DFT results

Formula; Symmetry; System; Method; Lowest two-atom swap energy from a machine-learned potential (MLIP-relaxed cells, no DFT relaxation) [eV]; Energy above the parent crystal of the most favorable other chemical ordering, from a machine-learning interatomic potential in cells optimized by it and not by DFT (smallest cells, or any if clearly below the parent) [meV per atom]
BaLa3Pr2Ni6; No. 11; pair: Ba La; a learned potential; 0.09; -11